## Si(111), with one H on each top Si atom, etch step (*Si)GeCl3 + HF(g) + H2O(g) → *SiH + GeCl3F(g) + H2O(g) (HF breaking the last Ge-Si back bond, with H2O as the proton's relay), 1.15 nm² cell
rev-vdW-DF2//r2SCAN+rVV10 results
remark: r2SCAN+rVV10 missed its lab check on barriers
activation barrier relative to the adsorbed reactants: 2.56 eV
energy of the transition state with respect to the infinitely separated reactants: 1.76 eV
backward barrier from the surface-bound products: 1.80 eV

## free-standing (110) slab of monoclinic (P21/c) Hf0.5Zr0.5O2 with 8 cation layers, cations ordered in alternating Hf and Zr planes, 3 HCl per surface, in-plane cell area 38 Å²
r2SCAN+rVV10 results
remark: not checked against measurements; sensitive to the arrangement of H; the k-mesh can miss a band edge
IP (surface with the higher vacuum level): 8.15 eV
ionisation energy on the lower-vacuum-level side: 8.02 eV
higher-vacuum-level-side electron affinity: 4.38 eV
electron affinity (EA) on the lower-vacuum-level side: 4.24 eV
theoretical band gap (counting any surface states): 3.8 eV

## an interstitial O2 molecule in amorphous Ga2O3, mean over sites beside voids
HISS results
remark: a learned potential made the glass; not checked against measurements; only 4 of 8 sites gave a value; it may sooner change its charge at most sites; a lower hop is often missed; one hop doesn't show how mobile it is; the sites that gave a value needn't be typical
lowest E_m (single O2 hop, q = 0): 2.95 eV

## 4H-SiC (P63mc), Al on C's site, 4H polytype, hexagonal (h) C site, charge +4, 1 unpaired electron, Al relaxed off the site, like an interstitial beside a vacancy, no free-carrier scattering, averaged over directions
r2SCAN + T-matrix and Boltzmann transport results
remark: this method missed its lab check on dopants that give free carriers; the defect's scattering is probably a little low; leaves out scattering by the defect's spin or reorientation; rough, as its electronic state depends on the k-points
κ_lat(300 K) at a defect concentration of 1×10¹⁷ cm⁻³: 425 W m⁻¹ K⁻¹
lattice thermal conductivity κ_L (300 K, 1e18 defects/cm³): 398 W m⁻¹ K⁻¹
phonon thermal conductivity at 300 K and a defect density of 1 × 10¹⁹ cm⁻³: 283 W m⁻¹ K⁻¹
lattice thermal conductivity (LTC) with 1 × 10^20 defects/cm^3 at T = 300 K: 127 W m⁻¹ K⁻¹

## N-decorated O vacancy near the interface of amorphous HfO2 on amorphous InGa3Zn2O8, in the amorphous InGa3Zn2O8, 0.7 Å away from interface 1
r²SCAN results
remark: one site in one model; the glass itself may hold the carrier; includes a wider rearrangement of the stack; an unsure charge correction; the same calculation in HSE06 missed its lab check
defect level (+5/+3) above E_V of a-InGa3Zn2O8: 1.01 eV

## gaseous WCl5(NMe3)⁻, triplet, anion of: pentachloro(trimethylamine)tungsten
r2SCAN-D4//ωB97X-D3(BJ) results
remark: the singlet is spin-contaminated, so the true gap is probably about twice this
electronic energy difference (singlet minus triplet): 0.34 eV

## clean Co(0001) surface, C atom (in C4O4W; bonded to O and W, and to 2 Co of the surface) of the adsorbed product of the step W(CO)5* → W(CO)4* + CO* (earlier: W(CO)6 dissociates at its bond to CO), adsorbed at a surface density of 1.19 × 10¹⁴ per cm²
PBEsol ΔSCF on r2SCAN+rVV10 geometries results
remark: its lab check passed, but had no case like this; the product may have lower forms
C 1s binding energy (referenced to the Fermi level, calibrated to one measured line): 285.26 eV

## a-In-Zn-O (cation ratio In:Zn = 2:1), O atom (bonded to 3 In and 1 Zn; 3.31 Å from the defect) at an O vacancy holding one H (charge -1; as H on metal; the missing O was bonded to 3 In; nearest metals In at 1.9 Å, In at 2.0 Å, In at 2.7 Å, Zn at 3.0 Å and Zn at 3.1 Å)
r²SCAN results
remark: not checked against measurements; a learned potential made the glass; it may ionize in a larger cell; metals trap two of the electrons, and in HSE06 such forms are almost never as stable as charge +1; without the cell's charged background, about 0.2 eV higher per unit of positive charge; with the core hole its sign may differ
initial-state O 1s core-level binding energy shift relative to the O average in the defect-free film: -0.22 eV
change in the atom's initial-state O 1s binding energy on introducing the defect: -0.09 eV

## B out-diffusion at the Si-terminated MnP-type RhSi(011) surface, axes b < a < c, 1.3 B atoms/nm², from its most stable site 2.15 to 4.3 Å deep to that up to 2.15 Å deep
BEEF-vdW on rescaled rev-vdW-DF2 geometries results
remark: not checked against measurements
overall ΔE‡ (no ZPE correction): 1.11 eV

## H interstitial in amorphous Sn-Zn-O (Sn:Zn = 1:1), number of atoms: 155, sample index: 2, Fermi level: CBM, reference: ½H2
DD-PBE0 results
remark: a learned potential made the glass; not checked against measurements; corrected for the glass's own relaxation
minimum formation energy across sites in the -1 charge state, excluding non-hydride configurations at -1: 0.21 eV

## substitutional Sb at the Ge dangling-bond position (2 Ge + 1 O back bonds) near Al2O3/Ge(001), 0.8 Å deep in Ge, interface 1, top Al2O3/Ge(001) interface
HSE06 results
remark: one site in one model; shallow levels aren't counted
energetically favored charge state with E_F at the VBM of germanium: 0.00 e
equilibrium charge state at E_F = E_C in Ge: -1 e

## α-cristobalite SiO2(101) with a single-silanol density of 4.9 nm⁻², band of the bend of OH bonded to Si (mixed with the Si-O stretch of OH bonded to Si; 2 modes per cell) at the reacting site before the step O-SiMe3* + InMe3 → O-InMe2* + SiMe4 (earlier: SiMe3(NMe2) binds at O-H and loses NMe2 as HNMe2), cell area 1.6 nm²
r2SCAN+rVV10 results
remark: such values missed their lab check in r2SCAN+rVV10
harmonic frequency ω of the band's lowest-frequency mode: 889 cm^-1
harmonic wavenumber of the highest mode in the band: 902 cm^-1
harmonic frequency (E ⊥ surface): 902 cm^-1
harmonic wavenumber for an electric field parallel to the surface: 897 cm^-1

## a bilayer of WSSe (S-W-Se from the bottom) on WSSe (Se-W-S from the bottom) with its upper layer shifted 1/6 of the cell's long diagonal from AbA AbA stacking, under a vertical pressure of 2 GPa, sites lettered from the bottom, anions in capitals, AbA BcB is at 1/3
r2SCAN+rVV10 results
remark: not checked against measurements
stacking energy (enthalpy) relative to AbA BcB: 83.81 meV per unit cell
perpendicular distance between facing atomic planes of neighbouring layers: 3.216 angstrom
electrostatic potential difference (vacuum above minus vacuum below): -17.8 mV

## amorphous Ga-Zn oxide (Ga:Zn = 2:1), O atom (bonded to 2 Ga and 1 Zn at 1.83 to 1.96 Å), defect-free, quenched sample 5
r²SCAN results
remark: such values missed their lab check; a learned potential made the glass
oxygen-17 quadrupolar coupling C_Q: 5.20 MHz
asymmetry η_Q of the quadrupole coupling tensor: 0.19

## amorphous In-Ga oxide (In:Ga = 2:1), 108 O atoms, defect-free, quenched sample 5
HSE06 on r2SCAN geometries results
remark: such values missed their lab check; a learned potential made the glass
mean absolute C_Q(¹⁷O) (all sites): 3.57 MHz
mean absolute value of C_Q (e²qQ/h) for ¹⁷O at the 47 sites bound to 3 metal centres: 5.00 MHz
mean absolute value of C_Q (e²qQ/h) for ¹⁷O at the 61 sites bound to 4 metal centres: 2.47 MHz

## Al3 Ni5 (Cmmm), added Al atom, on the Ni sublattice, displacing the host Ni, axes chosen with a < b
LAK + defect scattering theory results
remark: not checked against measurements; less reliable, as a host atom has left its site; may depend on the cell's size
Tr(Δρ_0)/(3c) (c → 0): 51.8 μΩ cm per at.%

## SiH2I2* dissociation into SiHI2* and H* on Si-terminated Mo3Si(110) with 17.0 preadsorbed O atoms per nm², surface cell area 1.35 nm²
harmonic transition-state theory on RPBE//rev-vdW-DF2 results
remark: the layer has a lower arrangement that the search missed; the barrier may be too high, as the path starts above the reactants' lowest state; the saddle has no imaginary mode on a rigid slab; the surface itself rearranges; counts from the reactant's rearranged layer; the top may be too high, as its layer is in a higher form than the reactant's; the search may have missed a lower arrangement of the layer; may include a further rebuilding of the surface; any barrier to entering the layer is left out; the saddle is mainly another motion than the bond's breaking
log10 of the probability of reaction per impinging gas molecule at 300 °C, provided the layer does not block it: -15.1

## the product complex of the gas-phase ligand exchange VCl4 + AlH(CH3)2 → VHCl3 + Al(CH3)2Cl, doublet
PBE0-D3(BJ)//ωB97X-D3(BJ) results
remark: not checked against measurements
enthalpy relative to the separated reactants at 298 K: -125.3 kJ mol⁻¹

## INT1 of neutral hydrolysis of the Si-N bond in the Si₃N₄ cluster model SiF3-NHSiH3 in water, 6 further explicit waters, in pure water, associative path; at this point: adduct
ωB97M-V/SMD//B3LYP-D4 results
Si-N Wiberg bond order (bond to the leaving group): 0.72
intrinsic atomic orbital (IAO) charge on the Si center: 1.96 e
leaving N atom charge (IAO): -1.18 e
WBI of the newly formed Si–O bond: 0.68

## amorphous In-Ga-Zn oxide (In:Ga:Zn = 1:3:6), O atom (bonded to 1 Ga and 3 Zn; to 1 Ga and 2 Zn without the defect; 3.19 Å from the defect) at interstitial H (charge +1; as a hydroxyl; nearest metals Zn at 2.4 Å, Zn at 2.4 Å, Zn at 2.6 Å, Ga at 2.8 Å and Zn at 2.8 Å)
r²SCAN results
remark: such values missed their lab check; a learned potential made the glass; includes a lasting rearrangement of the glass
oxygen-17 quadrupolar coupling C_Q: -3.12 MHz
asymmetry η_Q of the quadrupole coupling tensor: 0.87

## interstitial oxygen near the interface between amorphous HfO2 and monolayer WSe2, 6.8 Å into the amorphous HfO2 from interface 2, bonded to 3 Hf at charge 0, bonded to 3 Hf at charge -2, Fermi level at the VBM of monolayer WSe2, against O2 molecules
HISS results
remark: one site in one model; the defect moves or rebonds away from this site; not checked against measurements
E^f (q = 0): 0.93 eV

## thermal ALD of NiAl on Al-terminated NiAl(100) from Ni(dmap)2, then Al(CH3)2Cl, then H2, doses: 10 Pa for 2 s then 100 Pa for 10 s then 100 Pa for 10 s, with 5 s purges, dmap: 1-dimethylamino-2-propoxide
a mean-field microkinetic model on optB88-vdW//rev-vdW-DF2 (worse than guessing on published processes) results
remark: this model missed its lab check; growth from the precursor alone may be false; the precursor already loosens a ligand as it lands; the model has no sink for the precursor's carbon, so any that stays limits growth; saturation is unsure, as dense layers rebuild the surface; unlimited, CVD-like growth from an endless supply of gas, off the film's composition, with solid Al2O3 favoured; not yet steady
net Al atom uptake per ALD cycle at 300 °C: 17 atoms/nm²
net Ni atom uptake per ALD cycle at 300 °C: 29000 atoms/nm²

## amorphous In-Ga-Zn oxide (In:Ga:Zn = 1:2:1), O atom (bonded to 1 In, 1 Ga and 1 Zn at 1.84 to 2.05 Å), defect-free, quenched sample 6
r²SCAN results
remark: such values missed their lab check; a learned potential made the glass
oxygen-17 quadrupolar coupling C_Q: 5.32 MHz
asymmetry η_Q of the quadrupole coupling tensor: 0.55

## a-Ga-Zn-O (cation ratio Ga:Zn = 1:2), Zn atom (neighbours O at 1.90, 2.00, 2.05 and 2.16 Å; nearest metal Zn at 2.78 Å; 5.09 Å from the defect) at an O vacancy holding one H (charge 0; as H on metal; the missing O was bonded to 1 Ga and 3 Zn; nearest metals Ga at 2.0 Å, Zn at 2.0 Å, Zn at 2.3 Å, Zn at 2.4 Å and Ga at 3.6 Å)
LAK on r2SCAN geometries results
remark: a learned potential made the glass; this form is never the stable one in HSE06
s contribution to the local spin moment in the PAW sphere: 0.002 electrons
p-orbital spin population in the atom's PAW sphere: 0.001 electrons
d contribution to the atomic spin moment inside the PAW sphere: 0.001 electrons